Computed values

N on O's site in amorphous In-Ga-Zn oxide (In:Ga:Zn = 1:2:1), at an O site originally bonded to Ga at 1.84 Å, Zn at 1.92 Å, In at 2.10 Å; HSE06 (relaxed in HSE06) (remark: a learned potential made the glass; not checked against measurements, and a related check on crystals missed; one site in one model); donor ionization energy (+/0) 1.65 eV; (+/0) charge transition level above the VBM 1.19 eV
the gas-phase dissociative ionization e⁻ + MnH(CO) → MnH + CO⁺ + 2 e⁻; PBE0-D3(BJ)//ωB97X-D3(BJ) (remark: not checked against measurements; a ground state's spin is unsure); thermochemical onset at 0 K 14.85 eV
elementary step CH2CC* + * → CH2C* + C* on Ru(0001); harmonic transition-state theory on optB88-vdW//rev-vdW-DF2 (remark: the same calculation in rev-vdW-DF2 missed its lab check on barriers); log10 k_fwd (s⁻¹) at 200 °C 2.1; log10 k_fwd (s⁻¹) at 300 °C 4.0; log10 k_fwd (s⁻¹) at 400 °C 5.3; log10 of the reverse reaction rate per site in s⁻¹ at unit coverages and 300 °C -0.7
gas-phase reaction PMe3 + HF → PMe2F + CH4; CCSD(T)//PBE0-D3(BJ); molar enthalpy of reaction, Δ_rH_m, at 298 K -60.0 kJ/mol
phase change Mo4F20 (solid) → Mo4F20 (gas), molecular solid, space group: C2/m, formula units per primitive cell: 1; r2SCAN+rVV10//rev-vdW-DF2 (remark: the same calculation in rev-vdW-DF2 missed its lab check on differences between like compounds); E_sub (no ZPE or thermal corrections) 141.0 kJ/mol; enthalpy change on sublimation at 298 K 135.9 kJ/mol
amorphous InGaZnO4 of low density (4.75 g/cm³), O atom (bonded to 1 In, 1 Ga and 1 Zn; 2.72 Å from the defect) at an O vacancy holding one H (charge +1; as H on metal; the missing O was bonded to 2 In and 1 Ga; nearest metals Ga at 1.8 Å, In at 2.3 Å, In at 2.4 Å, Ga at 3.3 Å and Zn at 3.4 Å); HSE06 on r2SCAN geometries (remark: such values missed their lab check; a learned potential made the glass); nuclear quadrupole coupling constant C_Q of ¹⁷O 5.35 MHz
Ti vacancy in a stack of amorphous HfO2 between TiN(001) electrodes with 5.2 more O per nm², topmost electrode plane facing the oxide at interface 1, 5 N + 1 O ligands, N_s = 8.6×10¹³ cm⁻²; HSE06 (remark: one site in one model; includes another atom's leaving its site; a hybrid's energy for a metal is a doubtful reference; not checked against measurements); formation energy at the electrode's Fermi level (against hcp Ti) 4.29 eV
one Rh atom on free-standing monolayer InSe with one Se vacancy in the upper face; r2SCAN+rVV10 (remark: not checked against measurements); energy barrier for passing through the monolayer from its lowest-energy site 3.26 eV
amorphous phase of SiO2, reaction Si-O + HF → Si-F + H-O of one molecule with one Si-O bond, one typical bond, r = 1.63 Å, θ(Si–O–Si) = 128°, nearest neighbors of attacked Si: 4 O, of leaving O: 2 Si; r2SCAN+rVV10 (remark: barely checked against measurements; a learned potential made the glass; probably about 0.2 eV too low, to judge by coupled cluster on molecules); relative TS energy ΔE_TS (w.r.t. the gas-phase reactant and guest-free glass) 0.80 eV; activation energy relative to the molecule's lowest-energy state next to the bond 1.25 eV
gas-phase dissociation SiMeCl2⁻ → SiCl2⁻ + CH3; ωB97M-V//ωB97X-D3(BJ) (remark: not checked against measurements); E_diss at 0 K 3.12 eV
isolated neutral Ar–Au atom pair, pair energy minus the sum of the isolated-atom energies, lowest state found; scalar-relativistic Hartree-Fock (remark: not checked against measurements); energy relative to the separated atoms at R = 0.3 Å 8235.3 eV; energy relative to the separated atoms at R = 0.35 Å 5544.9 eV; energy relative to the separated atoms at R = 0.4 Å 3844.0 eV; energy relative to the separated atoms at R = 0.45 Å 2723.0 eV; energy relative to the separated atoms at R = 0.5 Å 1976.1 eV; energy relative to the separated atoms at R = 0.6 Å 1114.1 eV
surface reaction AlHCl2_ads → AlHCl_ads + Cl_ads on IrAl(110), Al/Ir termination; harmonic transition-state theory on optB88-vdW//rev-vdW-DF2 (remark: the same calculation in rev-vdW-DF2 missed its lab check on barriers; a bond is so stretched that an adsorbate may be little more than its pieces); log10 k_fwd (s⁻¹) at 200 °C 8.5; log10 k_fwd (s⁻¹) at 300 °C 9.2; log10 k_fwd (s⁻¹) at 400 °C 9.7; log10 of the reverse reaction rate per site in s⁻¹ at unit coverages and 300 °C 11.7
gas-phase ion-pair formation e⁻ + EtSH → CH3CHSH⁺ + H⁻ + e⁻, parent molecule: ethanethiol; ωB97M-V//ωB97X-D3(BJ) (remark: not checked against measurements); thermochemical onset at 0 K 10.04 eV
Ge (Fd-3m) substitutionally doped with 1.4×10²¹ cm⁻³ N (3.12 at.%), neutral dopants arranged periodically, fixed undoped r2SCAN cell, without spin-orbit interaction, E_c evaluated at L; HSE06 on r2SCAN geometries (remark: not checked against measurements; the band edge that is followed isn't the host's outermost in this method); calculated band gap E_g of the undoped host 0.733 eV
hydroxylated w-ZnO(0001) with a bridging OH coverage of 5.6 nm⁻², Al atom (in AlCl2; bonded to 2 Cl, and to 2 O of the surface) of the adsorbed product of the step O-H* + AlCl3 → O-AlCl2* + HCl, surface concentration Γ = 0.92 nm⁻²; PBEsol ΔSCF on r2SCAN+rVV10 geometries (remark: not checked against measurements; the slab has an unscreened polarization field; the product may have lower forms); Al 2p3/2 binding energy shift relative to Al bonded to 3 Cl in gas-phase AlCl3 -5.14 eV
La on Hf's site in a stack of monoclinic HfO2(010) between W(110) electrodes with 5.6 more O per nm², 10.6 Å from the electrode's outer plane at interface 2, in the monoclinic HfO2, at a site bonded to 7 O, 9.4×10¹³ per cm²; HSE06 (remark: one site in one model); defect charge state q at the Fermi level of the electrode -1 e; number of electrons transferred from the defect to the electrode (Bader) -0.44; shortest interatomic distance from the La atom to a bonded neighbor, O 2.23 Å; atoms-in-molecules (AIM) net charge on the lanthanum atom 2.18 e